Relaxed structures from a DFT study of these cases:
- HfCl4 adsorbed on a full inhibitor layer of butanethiol (bound by BuSH + OH* → C4H9S* + H2O; 3.8 per nm²) on hydroxylated monoclinic HfO2(-111), with 2.3 terminal OH and 2.3 bridging OH per nm²
- the reaction [C4H9S]* + HfCl4 → Cl* + [C4H9S]HfCl3* at a full inhibitor layer of butanethiol (bound by BuSH + OH* → C4H9S* + H2O; 3.8 per nm²) on hydroxylated monoclinic HfO2(-111), with 2.3 terminal OH and 2.3 bridging OH per nm²
- the reaction O-H* + HfCl4 → O-HfCl3* + HCl at a full inhibitor layer of butanethiol (bound by BuSH + OH* → C4H9S* + H2O; 3.8 per nm²) on hydroxylated monoclinic HfO2(-111), with 2.3 terminal OH and 2.3 bridging OH per nm²
- HfCl4 adsorbed on a full inhibitor layer of butanethiol (bound by BuSH + OH* → C4H9S* + H2O; 3.8 per nm²), less one molecule per cell, on hydroxylated monoclinic HfO2(-111), with 2.3 terminal OH and 2.3 bridging OH per nm²
- the reaction O-H* + HfCl4 → O-HfCl3* + HCl at a full inhibitor layer of butanethiol (bound by BuSH + OH* → C4H9S* + H2O; 3.8 per nm²), less one molecule per cell, on hydroxylated monoclinic HfO2(-111), with 2.3 terminal OH and 2.3 bridging OH per nm²
- the reaction [C4H9S]* + HfCl4 → Cl* + [C4H9S]HfCl3 at a full inhibitor layer of butanethiol (bound by BuSH + OH* → C4H9S* + H2O; 3.8 per nm²), less one molecule per cell, on hydroxylated monoclinic HfO2(-111), with 2.3 terminal OH and 2.3 bridging OH per nm²

They can include metastable forms and reference structures, such as a clean host or a free molecule. Learned potentials proposed many of the starting structures, and made any amorphous part.

A slab (C20Cl4H52Hf37O73S5), relaxed in r2SCAN+rVV10 with the first 45 atoms held:
191
Lattice="11.8704 0 0 -4.9449 11.0328 0 0 0 32.5" pbc="T T F"
H 5.751 0.775 6.004
H 0.148 4.439 6
H 6.411 8.122 6.001
O 6.536 0.742 6.556
O 0.933 4.409 6.553
O 7.196 8.091 6.554
H 7.313 2.317 6.789
H 1.708 5.995 6.787
H -3.897 9.674 6.787
O 7.827 3.063 7.194
O 2.221 6.74 7.193
O -3.384 10.418 7.194
O 10.59 0.437 7.717
O 4.985 4.115 7.717
O -0.62 7.793 7.717
O 4.18 0.523 7.891
O -1.425 4.201 7.891
O 4.84 7.878 7.891
O 1.743 1.992 8.309
Hf 9.5 2.307 8.263
O 8.008 5.67 8.308
Hf 3.895 5.984 8.263
O 2.403 9.348 8.307
Hf -1.71 9.662 8.263
Hf 6.26 0.164 8.485
O 8.253 0.694 8.528
Hf 3.756 2.563 8.468
Hf 0.655 3.841 8.484
O 2.648 4.372 8.528
Hf -1.849 6.241 8.467
Hf 6.92 7.519 8.484
O -2.957 8.05 8.527
Hf 4.416 9.918 8.467
Hf 0.508 0.409 8.787
Hf 6.774 4.087 8.787
Hf 1.168 7.764 8.787
O 5.817 2.115 9.188
O 0.213 5.793 9.187
O 6.478 9.47 9.187
O -0.555 2.245 9.378
O 5.71 5.923 9.378
O 0.105 9.6 9.378
O 8.502 3.201 9.729
O 2.897 6.879 9.728
O -2.708 10.556 9.728
O 3.714 2.788 10.436
O -1.898 6.462 10.431
O 4.362 10.127 10.431
O 6.618 0.173 10.813
O 1.021 3.848 10.796
O 7.281 7.508 10.786
O 6.466 3.977 10.949
O 0.859 7.657 10.946
O 0.193 0.295 10.951
Hf 5.489 1.988 11.308
Hf -0.108 5.655 11.279
Hf 6.16 9.326 11.276
O -1.391 4.093 11.541
O 4.215 0.413 11.562
Hf -0.277 2.297 11.579
Hf 5.997 5.965 11.568
O 4.879 7.757 11.559
Hf 0.378 9.657 11.598
O 9.628 1.67 11.707
Hf 8.522 3.505 11.742
O 4.03 5.358 11.736
Hf 2.908 7.188 11.738
O -1.58 9.032 11.717
Hf -2.701 10.86 11.741
Hf 8.362 0.111 11.991
Hf 2.767 3.781 11.997
Hf -2.846 7.465 11.988
O 1.764 1.808 12.315
O 8.032 5.481 12.328
O 2.405 9.158 12.327
O 1.626 5.644 12.54
O -3.978 9.301 12.514
O 7.244 1.975 12.555
O -1.06 6.615 12.846
O 4.522 2.921 12.88
O 5.168 10.217 12.853
O -0.262 2.657 13.583
O 6.066 6.37 13.611
O 0.406 10.015 13.652
O 8.857 3.591 13.885
O 3.2 7.256 13.874
O -2.371 10.912 13.86
O 2.403 3.678 14.081
O -3.193 7.334 14.083
O 3.042 11.007 14.06
Hf 1.441 1.705 14.446
Hf 7.8 5.367 14.48
Hf 2.142 9.078 14.463
Hf 7.626 1.985 14.734
Hf 2.009 5.644 14.705
Hf -3.54 9.33 14.727
O 0.226 0.096 14.761
O 6.495 3.812 14.795
Hf -1.077 6.878 14.796
Hf 5.179 10.543 14.788
Hf 4.487 3.239 14.866
O 5.669 1.419 15.009
O 0.054 5.067 14.952
O 0.939 7.473 14.992
O 9.701 1.467 15.062
Hf 4.984 7.207 15.054
O 6.397 8.743 15.11
Hf -1.321 3.486 15.178
O -1.466 8.852 15.183
Hf -0.715 10.887 15.172
O 4.009 5.28 15.261
O 3.225 1.702 15.482
O 3.942 8.998 15.526
O -2.324 5.402 15.562
O 0.407 2.601 16.099
H 0.917 3.183 16.685
S 1.336 10.364 16.68
S 6.469 6.056 16.755
S 8.821 2.678 17.062
S -2.783 10.043 17.05
H -0.023 6.678 17.299
S 1.951 5.37 17.421
H 1.66 8.089 17.405
H 0.683 0.881 17.573
H 6.796 10.357 17.583
Cl 4.669 3.286 17.675
H 7.164 8.192 17.687
H -0.412 5.028 17.834
C 1.507 9.036 17.92
C -4.164 10.882 17.905
C 0.27 5.871 17.982
C 7.128 7.166 18.048
H 8.605 4.765 18.246
H 3.582 9.455 18.219
H 8.153 6.852 18.25
C 8.284 3.741 18.448
H 7.196 3.727 18.489
H 0.564 8.984 18.465
C 2.688 9.328 18.84
H -1.347 7.865 19.02
H 7.238 0.389 19.128
H 5.318 7.587 19.138
Hf 2.951 3.772 19.294
C 6.242 7.014 19.284
H 5.932 5.969 19.375
C 0.185 6.387 19.409
C -4.031 10.78 19.415
Cl 0.751 3.002 19.476
H -1.959 6.288 19.485
H 2.861 8.435 19.456
H 10.006 3.244 19.613
H 0.98 7.112 19.594
H 10.908 0.768 19.675
C 8.92 3.196 19.723
C -1.171 7.021 19.699
H -3.586 9.816 19.675
C 2.502 10.542 19.746
H 1.617 0.5 19.776
H 8.669 2.135 19.814
H 5.865 10.065 19.867
H 0.349 5.568 20.11
C 6.487 10.939 20.103
H 0.42 10.236 20.315
H 3.451 10.741 20.254
H 7.38 8.425 20.44
Cl 3.797 2.04 20.645
H 6.384 4.202 20.594
C 6.937 7.438 20.572
Cl 3.292 5.518 20.773
H 7.771 6.755 20.755
C 1.401 10.355 20.781
H 8.76 4.979 20.928
C 8.506 3.917 21.004
C -1.273 7.481 21.148
C 7.033 3.75 21.347
H -2.211 8.002 21.341
H 6.274 0.185 21.446
H 6.765 2.693 21.407
H -0.458 8.164 21.394
H 1.595 9.472 21.398
C 11.557 0.072 21.61
H 5.173 8.135 21.623
H 0.245 0.98 21.85
H 9.116 3.522 21.824
H -1.211 6.631 21.831
C 6.018 7.459 21.783
H 5.613 6.469 21.993
H 10.579 0.137 22.091
H 7.147 10.262 22.055
H 6.788 4.213 22.305
H 6.552 7.799 22.673

A slab (C20Cl4H52Hf37O73S5), relaxed in r2SCAN+rVV10 with the first 45 atoms held:
191
Lattice="11.8704 0 0 -4.9449 11.0328 0 0 0 32.5" pbc="T T F"
H 5.751 0.775 6.004
H 0.148 4.439 6
H 6.411 8.122 6.001
O 6.536 0.742 6.556
O 0.933 4.409 6.553
O 7.196 8.091 6.554
H 7.313 2.317 6.789
H 1.708 5.995 6.787
H -3.897 9.674 6.787
O 7.827 3.063 7.194
O 2.221 6.74 7.193
O -3.384 10.418 7.194
O 10.59 0.437 7.717
O 4.985 4.115 7.717
O -0.62 7.793 7.717
O 4.18 0.523 7.891
O -1.425 4.201 7.891
O 4.84 7.878 7.891
O 1.743 1.992 8.309
Hf 9.5 2.307 8.263
O 8.008 5.67 8.308
Hf 3.895 5.984 8.263
O 2.403 9.348 8.307
Hf -1.71 9.662 8.263
Hf 6.26 0.164 8.485
O 8.253 0.694 8.528
Hf 3.756 2.563 8.468
Hf 0.655 3.841 8.484
O 2.648 4.372 8.528
Hf -1.849 6.241 8.467
Hf 6.92 7.519 8.484
O -2.957 8.05 8.527
Hf 4.416 9.918 8.467
Hf 0.508 0.409 8.787
Hf 6.774 4.087 8.787
Hf 1.168 7.764 8.787
O 5.817 2.115 9.188
O 0.213 5.793 9.187
O 6.478 9.47 9.187
O -0.555 2.245 9.378
O 5.71 5.923 9.378
O 0.105 9.6 9.378
O 8.502 3.201 9.729
O 2.897 6.879 9.728
O -2.708 10.556 9.728
O 3.715 2.786 10.436
O -1.9 6.458 10.428
O 4.365 10.131 10.436
O 6.622 0.171 10.819
O 1.021 3.849 10.793
O 7.279 7.518 10.791
O 6.463 3.973 10.949
O 0.86 7.657 10.948
O 0.193 0.292 10.952
Hf 5.492 1.988 11.309
Hf -0.107 5.653 11.276
Hf 6.155 9.334 11.284
O -1.392 4.091 11.538
O 4.22 0.412 11.565
Hf -0.28 2.295 11.573
Hf 5.996 5.965 11.564
O 4.879 7.759 11.565
Hf 0.381 9.655 11.605
O 9.625 1.666 11.708
Hf 8.521 3.501 11.74
O 4.029 5.359 11.731
Hf 2.907 7.189 11.738
O -1.582 9.033 11.711
Hf -2.694 10.864 11.74
Hf 8.361 0.103 12.01
Hf 2.766 3.782 11.993
Hf -2.847 7.464 11.984
O 1.763 1.813 12.307
O 8.028 5.478 12.318
O 2.414 9.157 12.33
O 1.624 5.644 12.54
O -3.972 9.307 12.532
O 7.243 1.969 12.561
O -1.065 6.613 12.835
O 4.522 2.922 12.884
O 5.17 10.221 12.874
O -0.268 2.649 13.575
O 6.051 6.351 13.606
O 0.413 9.992 13.655
O 8.851 3.593 13.879
O 3.19 7.249 13.876
O -2.366 10.925 13.851
O 2.402 3.681 14.075
O -3.213 7.324 14.07
O 3.035 11 14.092
Hf 1.44 1.711 14.435
Hf 7.794 5.368 14.472
Hf 2.137 9.063 14.477
Hf 7.622 1.99 14.734
Hf 1.997 5.64 14.704
Hf -3.534 9.342 14.702
O 0.243 0.095 14.767
O 6.488 3.818 14.798
Hf -1.086 6.867 14.782
Hf 5.186 10.542 14.819
Hf 4.482 3.248 14.869
O 0.043 5.054 14.918
O 5.673 1.432 15.033
Hf 4.982 7.206 15.048
O 0.932 7.457 15.017
O 9.703 1.471 15.067
O 6.413 8.729 15.085
O -1.495 8.829 15.125
Hf -1.327 3.484 15.166
Hf -0.709 10.904 15.182
O 3.988 5.286 15.291
O 3.221 1.715 15.474
O 3.952 8.986 15.527
O -2.332 5.402 15.56
O 0.396 2.605 16.096
H 0.921 3.235 16.627
S 1.299 10.294 16.702
S 6.46 6.066 16.753
S 8.785 2.696 17.048
S -2.475 10.128 17.03
H 6.38 10.204 17.059
H -0.197 6.474 17.284
H 11.03 0.885 17.43
S 1.82 5.223 17.428
H 1.596 1.28 17.565
H 1.571 8.096 17.639
Cl 4.564 3.253 17.729
H 7.081 8.225 17.685
H -0.536 4.834 17.882
H 4.046 10.599 17.941
C 6.19 10.923 17.872
C 0.128 5.699 17.988
C 7.154 7.19 18.019
C 1.082 9.01 17.983
C 1.762 0.363 18.128
H 8.213 6.949 18.134
H 0.007 8.83 18.063
H 8.563 4.769 18.243
H 7.084 3.809 18.326
C 8.17 3.761 18.393
C 4.916 10.537 18.598
C -4.463 10.914 18.787
H 2.533 0.551 18.881
H -1.529 7.666 19.014
H 4.977 9.517 18.99
H 6.16 0.539 19.224
H 5.346 7.286 19.18
H 2.749 9.603 19.193
H -4.295 9.908 19.177
C 6.376 6.936 19.309
C 1.674 9.466 19.31
H 9.68 0.179 19.439
Hf 2.936 3.871 19.407
C 0.083 6.267 19.394
H 6.302 5.854 19.466
H 0.88 6.998 19.502
H 0.266 0.516 19.65
C 8.61 3.188 19.734
H -2.037 6.143 19.73
H 8.316 2.133 19.785
H 9.705 3.206 19.799
C -1.251 6.907 19.757
Cl 0.795 3.024 19.853
C 1.066 10.727 19.906
H 1.562 8.651 20.032
H -0.019 10.604 20.006
H 0.294 5.483 20.12
H 7.058 8.648 20.441
C 7.004 7.562 20.548
H 8.036 7.212 20.625
Cl 3.282 5.793 20.654
H 8.208 5.005 20.82
Cl 3.987 2.399 20.913
H 6.913 3.823 20.887
C 8.004 3.933 20.917
C -1.177 7.539 21.143
H 7.717 0.101 21.176
H -0.379 8.284 21.184
C 6.631 0.002 21.263
H -2.105 8.042 21.416
H 6.241 0.929 21.684
C 6.254 7.228 21.83
H 5.247 7.651 21.818
H -0.964 6.785 21.904
H 6.154 6.148 21.962
H 1.489 10.231 21.978
C 8.54 3.433 22.252
H 9.623 3.572 22.312
H 8.335 2.368 22.38
H 6.775 7.63 22.702
H 8.086 3.965 23.09

A slab (C20H52Hf36O73S5), relaxed in r2SCAN+rVV10 with the first 45 atoms held:
186
Lattice="11.8704 0 0 -4.9449 11.0328 0 0 0 30" pbc="T T F"
H 5.751 0.775 6.004
H 0.148 4.439 6
H 6.411 8.122 6.001
O 6.536 0.742 6.556
O 0.933 4.409 6.553
O 7.196 8.091 6.554
H 7.313 2.317 6.789
H 1.708 5.995 6.787
H -3.897 9.674 6.787
O 7.827 3.063 7.194
O 2.221 6.74 7.193
O -3.384 10.418 7.194
O 10.59 0.437 7.717
O 4.985 4.115 7.717
O -0.62 7.793 7.717
O 4.18 0.523 7.891
O -1.425 4.201 7.891
O 4.84 7.878 7.891
O 1.743 1.992 8.309
Hf 9.5 2.307 8.263
O 8.008 5.67 8.308
Hf 3.895 5.984 8.263
O 2.403 9.348 8.307
Hf -1.71 9.662 8.263
Hf 6.26 0.164 8.485
O 8.253 0.694 8.528
Hf 3.756 2.563 8.468
Hf 0.655 3.841 8.484
O 2.648 4.372 8.528
Hf -1.849 6.241 8.467
Hf 6.92 7.519 8.484
O -2.957 8.05 8.527
Hf 4.416 9.918 8.467
Hf 0.508 0.409 8.787
Hf 6.774 4.087 8.787
Hf 1.168 7.764 8.787
O 5.817 2.115 9.188
O 0.213 5.793 9.187
O 6.478 9.47 9.187
O -0.555 2.245 9.378
O 5.71 5.923 9.378
O 0.105 9.6 9.378
O 8.502 3.201 9.729
O 2.897 6.879 9.728
O -2.708 10.556 9.728
O 3.716 2.783 10.43
O -1.9 6.467 10.428
O 4.364 10.132 10.439
O 6.626 0.163 10.818
O 1.014 3.839 10.78
O 7.28 7.524 10.792
O 6.465 3.972 10.949
O 0.86 7.666 10.945
O 0.194 0.292 10.952
Hf 5.5 1.979 11.291
Hf -0.108 5.655 11.277
Hf 6.154 9.333 11.286
O -1.392 4.091 11.534
O 4.222 0.411 11.558
Hf -0.279 2.293 11.573
Hf 5.998 5.968 11.561
O 4.877 7.759 11.565
Hf 0.381 9.654 11.616
O 9.626 1.663 11.714
Hf 8.524 3.501 11.739
O 4.038 5.356 11.733
Hf 2.901 7.181 11.744
O -1.581 9.039 11.723
Hf -2.693 10.869 11.74
Hf 8.364 0.098 12.014
Hf 2.752 3.797 11.973
Hf -2.846 7.469 11.986
O 1.765 1.813 12.306
O 8.035 5.479 12.312
O 2.409 9.151 12.35
O 1.623 5.643 12.5
O -3.97 9.318 12.538
O 7.245 1.961 12.555
O -1.069 6.62 12.837
O 4.524 2.91 12.856
O 5.17 10.219 12.878
O -0.256 2.66 13.574
O 6.073 6.371 13.597
O 0.407 10.008 13.674
O 8.868 3.594 13.876
O 3.197 7.232 13.896
O -2.352 10.945 13.867
O 2.414 3.691 14.048
O -3.203 7.335 14.077
O 3.037 10.999 14.108
Hf 1.456 1.727 14.439
Hf 7.8 5.365 14.459
Hf 2.136 9.05 14.489
Hf 7.639 1.982 14.727
Hf -3.533 9.358 14.711
O 0.242 0.112 14.76
Hf 4.504 3.247 14.796
O 6.506 3.8 14.758
Hf 2.007 5.628 14.764
Hf -1.088 6.878 14.785
Hf 5.192 10.544 14.824
O 0.036 5.066 14.902
Hf 4.994 7.201 15.048
O 0.918 7.462 14.986
O 5.693 1.427 15.091
O 9.722 1.48 15.062
O 6.421 8.732 15.094
Hf -1.311 3.493 15.163
O -1.516 8.844 15.2
Hf -0.709 10.915 15.208
O 4.084 5.25 15.259
O 3.249 1.76 15.509
O 3.954 8.987 15.527
O -2.334 5.403 15.568
O 0.423 2.642 16.087
H 1.017 3.289 16.533
S 6.491 6.042 16.748
S 1.223 10.188 16.764
S 8.736 2.636 17.056
S -2.599 10.217 17.064
H 10.793 0.57 17.184
S 2.089 5.142 17.262
H 7.714 8.065 17.319
H 6.299 9.871 17.283
H 1.419 1.374 17.478
H -0.002 6.293 17.637
H -0.235 4.549 17.707
H 1.524 7.993 17.691
H -0.188 8.485 17.68
H 8.54 6.593 17.817
C 7.566 7.089 17.779
C 0.832 8.81 17.903
C 6.022 10.758 17.868
C 0.439 5.361 18.008
H 3.92 10.206 18.002
C 1.569 0.489 18.087
H 6.899 3.7 18.201
C 7.97 3.614 18.39
H 8.39 4.621 18.362
C 4.75 10.479 18.657
C 0.267 0.097 18.776
H 2.321 0.732 18.842
H 4.902 0.118 19.131
H 6.112 7.92 19.117
H 9.393 0.332 19.218
C 6.971 7.243 19.172
H -0.041 0.956 19.387
C 0.949 9.258 19.355
H 4.901 9.664 19.37
C 0.526 5.401 19.525
H 6.577 6.279 19.514
H 1.953 9.663 19.528
H -4.502 10.307 19.475
H -1.095 9.843 19.631
H 7.803 1.959 19.749
C 8.233 2.966 19.741
H -3.332 8.606 19.744
H -1.586 5.113 19.797
H 1.304 6.11 19.825
H -1.078 6.79 19.777
C -0.1 10.274 19.786
H 9.315 2.84 19.881
H 0.847 4.42 19.893
H 0.863 8.366 19.988
C -0.804 5.796 20.15
C 7.997 7.757 20.175
H -3.126 6.976 20.332
H 6.575 3.87 20.77
C 7.659 3.779 20.897
H 8.06 4.798 20.856
C 0.068 10.699 21.238
H 5.988 0.133 21.399
H 6.643 8.945 21.389
H 4.246 0.383 21.539
C 7.379 8.146 21.51
C -0.773 5.805 21.671
H 0.001 9.839 21.911
H -0.024 6.509 22.042
H 6.867 7.294 21.968
H -0.519 4.817 22.062
H -1.739 6.091 22.094
H -3.731 8.497 22.211
H 7.562 2.151 22.327
C 7.974 3.16 22.252
H 9.054 3.088 22.404
H 7.561 3.752 23.071

A slab (C20H52Hf36O73S5), relaxed in r2SCAN+rVV10 with the first 45 atoms held:
186
Lattice="11.8704 0 0 -4.9449 11.0328 0 0 0 30" pbc="T T F"
H 5.751 0.775 6.004
H 0.148 4.439 6
H 6.411 8.122 6.001
O 6.536 0.742 6.556
O 0.933 4.409 6.553
O 7.196 8.091 6.554
H 7.313 2.317 6.789
H 1.708 5.995 6.787
H -3.897 9.674 6.787
O 7.827 3.063 7.194
O 2.221 6.74 7.193
O -3.384 10.418 7.194
O 10.59 0.437 7.717
O 4.985 4.115 7.717
O -0.62 7.793 7.717
O 4.18 0.523 7.891
O -1.425 4.201 7.891
O 4.84 7.878 7.891
O 1.743 1.992 8.309
Hf 9.5 2.307 8.263
O 8.008 5.67 8.308
Hf 3.895 5.984 8.263
O 2.403 9.348 8.307
Hf -1.71 9.662 8.263
Hf 6.26 0.164 8.485
O 8.253 0.694 8.528
Hf 3.756 2.563 8.468
Hf 0.655 3.841 8.484
O 2.648 4.372 8.528
Hf -1.849 6.241 8.467
Hf 6.92 7.519 8.484
O -2.957 8.05 8.527
Hf 4.416 9.918 8.467
Hf 0.508 0.409 8.787
Hf 6.774 4.087 8.787
Hf 1.168 7.764 8.787
O 5.817 2.115 9.188
O 0.213 5.793 9.187
O 6.478 9.47 9.187
O -0.555 2.245 9.378
O 5.71 5.923 9.378
O 0.105 9.6 9.378
O 8.502 3.201 9.729
O 2.897 6.879 9.728
O -2.708 10.556 9.728
O 3.714 2.785 10.431
O -1.9 6.468 10.427
O 4.366 10.134 10.439
O 6.626 0.16 10.815
O 1.017 3.839 10.781
O 7.281 7.524 10.792
O 6.464 3.973 10.948
O 0.86 7.665 10.946
O 0.196 0.294 10.952
Hf 5.499 1.979 11.292
Hf -0.105 5.654 11.275
Hf 6.156 9.333 11.287
O -1.391 4.09 11.535
O 4.222 0.412 11.558
Hf -0.277 2.295 11.572
Hf 5.999 5.969 11.561
O 4.878 7.76 11.566
Hf 0.383 9.654 11.614
O 9.63 1.663 11.715
Hf 8.524 3.499 11.737
O 4.039 5.356 11.733
Hf 2.902 7.179 11.745
O -1.581 9.04 11.724
Hf -2.693 10.871 11.74
Hf 8.365 0.1 12.011
Hf 2.753 3.798 11.979
Hf -2.846 7.471 11.985
O 1.765 1.815 12.313
O 8.036 5.478 12.31
O 2.414 9.15 12.347
O 7.246 1.958 12.544
O 1.625 5.642 12.503
O -3.969 9.319 12.537
O -1.069 6.619 12.832
O 4.52 2.908 12.859
O 5.176 10.223 12.879
O -0.248 2.674 13.573
O 6.072 6.371 13.597
O 0.41 10.01 13.666
O 8.867 3.588 13.874
O 3.204 7.228 13.897
O -2.353 10.948 13.868
O 2.419 3.697 14.058
O -3.202 7.333 14.076
O 3.045 11.001 14.107
Hf 1.459 1.73 14.446
Hf 7.798 5.358 14.453
Hf 2.142 9.048 14.481
Hf 7.637 1.976 14.727
O 6.504 3.796 14.737
Hf -3.53 9.357 14.713
O 0.247 0.116 14.778
Hf 4.505 3.247 14.803
Hf 2.009 5.632 14.779
Hf -1.087 6.877 14.777
Hf 5.196 10.547 14.825
O 0.041 5.066 14.9
O 0.918 7.465 14.965
O 5.69 1.42 15.067
O 9.737 1.489 15.067
Hf 5 7.202 15.053
O 6.424 8.732 15.089
Hf -1.31 3.489 15.153
O -1.51 8.844 15.189
Hf -0.708 10.915 15.2
O 4.091 5.254 15.278
O 3.248 1.759 15.516
O 3.959 8.989 15.523
O -2.332 5.392 15.556
O 0.419 2.655 16.093
H 1.008 3.308 16.538
S 1.223 10.174 16.742
S 6.511 6.046 16.753
S 8.654 2.574 17.064
S -2.604 10.199 17.067
H 10.733 0.49 17.239
S 2.097 5.169 17.287
H 7.892 7.986 17.274
H 6.203 9.777 17.289
H 5.732 3.223 17.43
H -0.334 5.21 17.35
H 1.27 1.296 17.479
H -0.13 8.351 17.524
H 8.639 6.447 17.711
C 7.703 7.016 17.734
H 1.595 8.089 17.874
C 0.786 8.825 17.888
C 5.957 10.657 17.9
C 1.492 0.426 18.089
C 0.464 5.283 18.1
H 3.851 10.124 18.051
H 6.201 1.776 18.316
H 7.702 4.442 18.294
C 6.213 2.871 18.354
C 7.651 3.357 18.373
H 0.382 6.273 18.55
H 3.458 2.878 18.735
H 0.238 3.226 18.707
C 4.688 10.389 18.701
H 2.23 0.724 18.836
C -4.718 10.982 18.794
C 0.261 4.219 19.171
H -1.854 4.59 19.236
C 7.22 7.199 19.166
H 6.401 7.926 19.182
H -0.234 10.146 19.224
H 9.341 0.246 19.264
H 8.125 3.062 19.314
C 0.574 9.407 19.278
H 4.837 9.571 19.413
H -4.496 10.114 19.423
H -0.072 0.753 19.479
C 5.406 3.365 19.549
H 5.274 4.45 19.475
H 6.801 6.259 19.539
C 4.048 2.684 19.635
H 1.476 9.947 19.587
H 4.171 1.601 19.737
H -3.013 8.515 19.657
H 1.116 4.224 19.855
C -1.031 4.451 19.947
H -0.654 7.79 19.973
H -2.772 6.846 20.128
C 8.35 7.645 20.089
H 10.333 2.384 20.336
C 0.224 8.347 20.316
H 1.045 7.624 20.392
H 3.471 3.04 20.492
H 5.975 3.175 20.468
H -0.945 5.389 20.509
C -1.364 3.308 20.894
H 9.608 3.518 21.48
C 7.86 7.959 21.496
H 7.145 8.787 21.486
H -0.544 3.124 21.593
H -0.893 9.663 21.624
C -0.062 8.955 21.682
H 7.356 7.094 21.935
H 0.809 9.498 22.059
H -3.186 8.237 22.154
H -0.323 8.19 22.416

A slab (C20H52Hf36O73S5), relaxed in r2SCAN+rVV10 with the first 45 atoms held:
186
Lattice="11.8704 0 0 -4.9449 11.0328 0 0 0 30" pbc="T T F"
H 5.751 0.775 6.004
H 0.148 4.439 6
H 6.411 8.122 6.001
O 6.536 0.742 6.556
O 0.933 4.409 6.553
O 7.196 8.091 6.554
H 7.313 2.317 6.789
H 1.708 5.995 6.787
H -3.897 9.674 6.787
O 7.827 3.063 7.194
O 2.221 6.74 7.193
O -3.384 10.418 7.194
O 10.59 0.437 7.717
O 4.985 4.115 7.717
O -0.62 7.793 7.717
O 4.18 0.523 7.891
O -1.425 4.201 7.891
O 4.84 7.878 7.891
O 1.743 1.992 8.309
Hf 9.5 2.307 8.263
O 8.008 5.67 8.308
Hf 3.895 5.984 8.263
O 2.403 9.348 8.307
Hf -1.71 9.662 8.263
Hf 6.26 0.164 8.485
O 8.253 0.694 8.528
Hf 3.756 2.563 8.468
Hf 0.655 3.841 8.484
O 2.648 4.372 8.528
Hf -1.849 6.241 8.467
Hf 6.92 7.519 8.484
O -2.957 8.05 8.527
Hf 4.416 9.918 8.467
Hf 0.508 0.409 8.787
Hf 6.774 4.087 8.787
Hf 1.168 7.764 8.787
O 5.817 2.115 9.188
O 0.213 5.793 9.187
O 6.478 9.47 9.187
O -0.555 2.245 9.378
O 5.71 5.923 9.378
O 0.105 9.6 9.378
O 8.502 3.201 9.729
O 2.897 6.879 9.728
O -2.708 10.556 9.728
O 3.715 2.783 10.431
O -1.906 6.463 10.43
O 4.365 10.124 10.436
O 6.623 0.165 10.814
O 1.012 3.836 10.783
O 7.283 7.518 10.794
O 6.467 3.975 10.948
O 0.856 7.664 10.944
O 0.196 0.291 10.952
Hf 5.498 1.981 11.291
Hf -0.111 5.656 11.278
Hf 6.162 9.326 11.279
O 4.22 0.413 11.566
Hf -0.277 2.291 11.576
O -1.39 4.089 11.552
Hf 5.998 5.966 11.567
O 4.882 7.758 11.574
Hf 0.378 9.653 11.612
O 9.626 1.664 11.706
Hf 8.524 3.501 11.742
O 4.037 5.356 11.731
Hf 2.902 7.179 11.742
O -1.585 9.039 11.722
Hf -2.695 10.867 11.743
Hf 8.362 0.103 11.998
Hf 2.75 3.796 11.976
Hf -2.846 7.468 11.996
O 1.768 1.811 12.312
O 8.033 5.476 12.33
O 2.409 9.151 12.338
O 1.624 5.642 12.495
O -3.973 9.315 12.545
O 7.243 1.967 12.553
O -1.073 6.626 12.835
O 4.53 2.924 12.854
O 5.181 10.225 12.86
O -0.259 2.628 13.582
O 6.065 6.357 13.612
O 0.404 10.006 13.665
O 8.859 3.582 13.885
O 3.196 7.228 13.892
O -2.363 10.943 13.877
O 2.408 3.684 14.051
O -3.207 7.33 14.092
O 3.044 10.998 14.074
Hf 1.456 1.726 14.452
Hf 7.799 5.359 14.477
Hf 2.135 9.056 14.471
Hf 7.647 1.969 14.735
Hf -3.533 9.351 14.737
O 0.245 0.105 14.831
Hf 4.507 3.243 14.794
O 6.512 3.798 14.815
Hf 2 5.629 14.76
Hf -1.089 6.869 14.789
Hf 5.191 10.53 14.794
O 0.027 5.056 14.861
O 0.915 7.466 14.965
O 5.686 1.424 15.05
O 9.726 1.455 15.061
Hf 4.981 7.196 15.053
O 6.415 8.73 15.115
Hf -1.309 3.482 15.169
O -1.501 8.842 15.185
Hf -0.712 10.904 15.203
O 4.055 5.24 15.272
O 3.254 1.759 15.513
O 3.951 8.99 15.521
O -2.337 5.389 15.573
O 0.438 2.662 16.098
H 1.003 3.297 16.593
S 1.313 10.286 16.698
S 6.432 6.053 16.781
S 8.807 2.612 17.058
S -2.583 10.184 17.067
S 1.957 5.3 17.293
H -0.083 6.588 17.279
H 0.732 0.919 17.378
H 8.042 7.787 17.393
H 1.65 8.017 17.452
H -0.424 4.88 17.576
C 0.258 5.699 17.833
C 7.272 7.212 17.91
C 1.327 8.94 17.933
C 1.42 0.383 18.031
H 6.031 8.968 17.972
H 2.878 1.964 18.071
H 8.412 4.718 18.108
H 6.985 3.693 18.159
C 8.064 3.704 18.305
H 0.301 8.807 18.283
H 7.779 6.575 18.639
C 6.292 8.129 18.629
H 3.282 9.446 18.634
H -4.122 10.84 18.74
C 2.319 1.35 18.785
H 5.359 7.588 18.828
H 0.815 2.845 19.143
C 2.285 9.3 19.063
H 6.78 0.362 19.191
H -1.435 7.44 19.15
H -1.985 5.788 19.345
C 0.151 5.991 19.32
H 3.06 0.785 19.362
H 0.912 6.723 19.607
C 1.526 2.249 19.728
C 8.43 3.271 19.717
C -1.234 6.507 19.693
H 2.357 8.433 19.732
H 9.518 3.324 19.842
H 5.817 4.532 19.826
H -4.016 9.072 19.779
H 8.155 2.22 19.854
H 2.991 3.835 19.883
H 0.375 5.078 19.882
C 6.859 8.645 19.948
H -0.266 10.195 19.905
C 1.884 10.534 19.866
H 5.779 10.529 19.961
H 0.924 1.626 20.4
C 2.432 3.164 20.54
H 7.01 7.792 20.62
C 5.944 9.665 20.611
C 0.559 10.373 20.6
H 2.678 10.754 20.587
H 5.869 3.016 20.724
C 6.214 4.055 20.725
H 8.061 5.165 20.687
C 7.737 4.122 20.784
H 4.966 9.226 20.823
H 3.152 2.58 21.119
H 5.257 0.235 21.175
H 1.866 3.78 21.242
C -1.394 6.733 21.189
H 0.596 9.531 21.296
H -2.377 7.143 21.431
H 5.762 4.554 21.584
H -0.642 7.434 21.559
H 6.36 10.029 21.552
H -1.276 5.797 21.741
H 8.08 3.79 21.769
